Computed values

| Formula | System | Method | Remark | ⁷¹Ga NMR quadrupolar coupling parameter C_Q [MHz] |
|---|---|---|---|---|
| amorphous InGaZnO4 | Ga atom (bonded to 4 O at 1.83 to 1.90 Å), defect-free, quenched sample 4 | r²SCAN with semicore states | such values missed their lab check; a learned potential made the glass; the sign means little, as η is near 1 | -16.3 |